## trigonal WMoS2Te2 (P3m1, trigonal), neutral vacancy on the Mo sublattice (V_Mo) (next to 3 S and 3 Te), 36-atom supercell, referenced to the pure elements
rev-vdW-DF2 results
defect formation energy: 3.7 eV

## tetragonal RuCuAl4 (P4/mmm, tetragonal), neutral vacancy on the Ru sublattice (V_Ru), 24-atom supercell, referenced to the pure elements
PET-OMAD-S (machine-learned potential) results
defect formation energy: 2.3 eV

## In2GaAlN4 (P3m1), neutral In-on-Ga antisite, 32-atom cell, from the pure elements
DFT-PBEsol results
remark: doubtful: it includes the strain energy of another functional's geometry
defect formation energy: 1.1 eV

## cubic Li2IrIn (F-43m, cubic), neutral vacancy on the Ir sublattice (V_Ir), 32-atom supercell, referenced to the pure elements
DFT-PBE results
remark: doubtful: it includes the strain energy of another functional's geometry
defect formation energy: 0.2 eV